Ba<sub>3</sub>MgRu<sub>2</sub>O<sub>9</sub> (space group P6<sub>3</sub>/mmc, hexagonal) / r2SCAN (remark: With all its spins parallel, the crystal lies 276 meV per spin above this order in r2SCAN, which is far more than in the model. So its spins don't follow the model, and none of these values can be relied on) / spin-wave velocity along the slowest direction 8.3 km s⁻¹